With revPBE, we obtain for pyrite-type iridium oxide (remark: doubtful) an electronic density of states near the Fermi level (within about 0.4 eV) of 0.615 states/eV per atom.
Calculations on HfZrS3Se (space group Pm, no. 6) with PBE+D3(BJ) yield an average volume per atom of 22 A^3/atom.
With PBE+D3(BJ), we obtain for Mo4S3Te5 (space group Pm) an avg. interlayer spacing of 13.33 Å.
Calculations on cobalt diarsenide (space group P21/c, no. 14) with GGA-PBEsol yield an E_f of -0.4 eV per atom. Measurements on it find a formation enthalpy of -92.1 kJ/mol.
Calculations on O_N (site 10 of 16) in ordered Si1.25Ge1.75N4 (space group P1, no. 1) (1 out of 16) with GGA-PBE yield a lattice parameter a of 5.882 Å, a unit-cell edge length b of 8.158 Å, a unit-cell edge length c of 8.153 Å, a mean dopant–neighbour distance over the 3 closest atoms of 1.935 Å and a lattice volume change on a per-atom basis of 1.728 %.
Calculations on bcc niobium with GGA-PBEsol yield an electronic density of states near the Fermi level (within about 0.2 eV) of 1.466 states/eV per atom and an average electron speed at the Fermi level of 5.782 10⁵ m/s.
With PET-OMAD-S (machine-learned potential), we obtain for a (010) slab of ordered Hf0.6Zr0.4N (space group Immm, no. 71) (thickness t = 6.8 Å) a surface energy γ of 1.4 J m⁻².
With bond-order (force field), we obtain for ordered Zn0.25Cd0.75Te (space group P-43m, no. 215) an average volume per atom of 32 A^3/atom.
Calculations on Sb_Se (next to 3 W) in TaWS2Se2 (space group P3m1, no. 156) (1 out of 8) with LDA (remark: doubtful: it includes the strain energy of another functional's geometry) yield a ΔE_sub of 2.2 eV.
With GGA-PBE, we obtain for a (110) slab of cubic strontium fluoride (thickness t = 8.0 Å) (remark: doubtful) a calculated minimum vertical band gap of 6.048 eV.
Calculations on Zn substituting for Al in In2GaAlN4 (space group Pm) (1 in 4) with GGA-PBE (remark: doubtful) yield a M_tot per cell of 0.289 μB and a highest spin moment of any atom of 0.032 μB.
With GGA-PBEsol, we obtain for the (11-20) surface of wurtzite CdO (space group P63mc) (3.6 Å film) an electron affinity χ of 4.5 eV.
Calculations on a neutral Mg interstitial in LiMgVO4 (space group Cmcm) (28-atom cell) with GGA-PBE yield a M_tot per cell of 2 μB and a highest spin moment of any atom of 0.886 μB.
With r²SCAN, we obtain for a slab cut parallel to the (11-20) plane of LuLa (~11 Å thick, outermost La replaced by Ca) a vacuum work function of 2.8 eV.
Calculations on a (100) slab of platinum dibismuthide (space group I4/mmm, no. 139) (thickness t = 6.8 Å) with GGA-PBE yield a ⟨d_NN⟩ of 2.803 Å, a vertical distance between the film's topmost and bottommost nuclei of 4.841 Å and a separation of the closest pair of atoms of 2.756 Å.
With GGA-PBEsol, we obtain for PaC2 (space group I4/mmm) an average volume per atom of 13 A^3/atom.
With rev-vdW-DF2, we obtain for Ag2Cr3SeS5Te (space group P3, no. 143) (remark: doubtful: it includes the strain energy of another functional's geometry) an E_f of -0.5 eV per atom.
With PBE+D3(BJ), we obtain for a (10-10) slab of wurtzite gallium phosphide (space group P63mc, no. 186) (thickness t = 13.5 Å) (remark: doubtful: it includes the strain energy of another functional's geometry) a surface energy γ of 0.9 J m⁻². In the lab, GaP (F-43m) shows a surface energy of 0.94 J/m² ((110) face, fracture energy, fracture experiments).
With rSCAN, we obtain for a (010) slab of TaVO5 (space group P21/m, no. 11) (thickness t = 3.7 Å) (remark: doubtful: it includes the strain energy of another functional's geometry) a surface energy γ of 0.6 J m⁻².
With HSE06@PBE, we obtain for a (11-20) slab of MgZn2Te3 (space group P3m1, no. 156) (thickness t = 8.7 Å) a calculated energy band gap of 2.8 eV.
Calculations on neutral Va_Sc (site 1 of 3) in ordered Sc0.875Al0.125N (space group Cmmm, no. 65) (relative to the pure elements, supercell of 32 atoms) with LDA yield a formation enthalpy of 9.9 eV.
Calculations on a 2D slab of lead selenide (space group Cmcm, no. 63) (thickness 1 layer) with HSE06@PBE (remark: doubtful: the k-points may have missed a band edge, or a crossing of bands) yield an electron affinity χ of 3.0 eV. Experimentally, PbSe (Fm-3m) has an electron affinity of 4.2 eV.
With GGA-PBEsol, we obtain for the (001) surface of bcc Fe (space group Im-3m) (4.2 Å film) a magnetization M of 2.7 Bohr magnetons per atom.
Calculations on W2Mo (space group P-3m1, no. 164) with MACE-MPA-0 (machine-learned potential) yield an E_f of 0.0 eV per atom.